Simulation summary

| Crystal | Symmetry | System | Method | Result |
|---|---|---|---|---|
| Ge1 Si1 | #51 | -1.6% uniaxial strain along [001] | DFT-PBEsol | cell parameter a 3.944 Å; unit-cell parameter b 3.954 Å; unit-cell edge length c 5.463 Å; ρ_calc 3.926 g/cm³; avg. NN distance rNN 2.383 Å; shortest bond length from Ge to its first coordination sphere 2.402 Å |
| lead zirconate titanate 50/50 | #87 | - | DFT-HSE06 | calculated smallest direct gap 3.607 eV |
| Mg2 O5 Zn3 | #44 | +1% biaxial strain in the (010) plane, other dimensions held | DFT-PBEsol | directional harmonic mean hole mass ⟨1/mh*⟩⁻¹ 1.177 mₑ; strain energy per atom 2.013 meV/atom; average in-plane stress (σxx + σyy)/2 (tensile > 0) 2.984 GPa |
| Ge1 Li8 O6 | #185 | +1.5% uniaxial strain along [1-100] | DFT-r2SCAN | electron effective mass m* 0.61 mₑ |